Calculated properties

compound & space group & method & computed band gap with SOC [eV] \\
\hline
ScTi$_3$Sn$_2$N$_2$ & P3m1 & r2SCAN & 0.00 \\
FeNi6Pt2 & C2/m & r2SCAN & 0.00 \\
Zr$_2$PtGe$_2$ & C2/m & r2SCAN & 0.00 \\
HfAsSe & Immm & HSE06 & 0.00 \\
LaYBi$_2$ & R$\bar{3}$m & HSE06 & 0.00 \\
Sr$_4$Au$_2$Zn & R$\bar{3}$m & r2SCAN & 0.00 \\
La8RuIr2Pt & P2/m & r2SCAN & 0.00 \\
U2TiS5 & Pnma & r2SCAN & 0.00 \\
Sc$_3$CSb & Cmmm & r2SCAN & 0.00 \\
Rb$_4$LaNp$_3$S$_8$ & R$\bar{3}$m & r2SCAN+rVV10 & 0.42 \\
NaIr2Ga2 & P4/mbm & r2SCAN & 0.00 \\
K$_4$Y$_3$InS$_8$ & R$\bar{3}$m & HSE06 & 2.27 \\
WMoNi$_2$P$_4$ & P$\bar{6}$m2 & HSE06 & 0.00 \\
Ta$_3$VIr$_4$ & P2/m & r2SCAN & 0.00 \\
Ta3Mn2Rh & P4/mmm & r2SCAN & 0.00 \\
W2CuP3 & C2/m & r2SCAN & 0.00 \\